Simulation summary

DFT-PBEsol predicts that Sb substituting for Te in a sheet of MoTe2 (4.17% Sb) (remark: doubtful) has a work function of 4.91 eV.